the reaction Al(CH3)2Cl* → Al(CH3)2* + Cl* on Al-terminated θ-CuAl2(001) precovered with 2.2 Me-amd per nm² (1.83 nm² cell, Me-amd: N,N'-dimethylacetamidinate) was studied in RPBE//rev-vdW-DF2 (remark: the layer has a lower arrangement that the search missed; counts from the reactant's rearranged layer; the top may be too high, as its layer is in a higher form than the reactant's), where its energy of the transition state relative to the gas-phase reactant equals 0.48 eV.
Within RPBE, a single In atom adsorbed on Ru(10-10) (remark: the same calculation in r2SCAN+rVV10 missed its lab check on barriers; the slab's magnetism may be an artefact) is found to have a hopping diffusion barrier in the easiest direction of 0.145 eV and a hopping diffusion barrier in the second easiest direction of 0.638 eV.